DFT results

## Lu2TaNbO8 (No. 3), neutral O-site vacancy (site 4 of 4), supercell size: 24 atoms, reference: pure elements
SevenNet-0 (machine-learned potential) results
defect formation energy: 6.32 eV

## Mg3LaAl8 (P3), neutral Al vacancy (site 1 of 4), 36-atom cell, from the pure elements
r²SCAN results
defect formation energy: 0.66 eV